Computed values

Crystal  Method  Molar activation entropy from infinitely separated reactants along the singlet reaction path at 1 bar and 298 K [J/(mol K)]  ZPE(TS) − ΣZPE(isolated reactants) for the singlet path [kJ/mol]
gas-phase formation of WO(CH3S)Cl3 and HCl from WOCl4 and CH3SH by protonolysis  ωB97X-D3(BJ)  -169.3  -4.0
gas-phase formation of IrI(CO)3 and HCl from IrCl(CO)3 and HI by protonolysis  ωB97X-D3(BJ)  -148.6  -2.2